{"formula": "Au8ScHf5", "sg": "Amm2", "xc": "DFT-r2SCAN", "average distance d_avg from Hf to the 5 nearest atoms [angstrom]": 2.880}